First-principles data

Within MACE-MPA-0 (machine-learned potential), orthorhombic Si5CGe4 [Imm2, orthorhombic] (+1% biaxial strain in the (001) plane) is found to have a cell volume per atom of 19.4 Å3/atom.
Within GGA-PBEsol, tetragonal ordered Hf0.25Zr0.5Ti0.25O2 [I-42m, tetragonal] (+1.5% uniaxial strain along [100]) is found to have a cell volume per atom of 10.9 Å3/atom.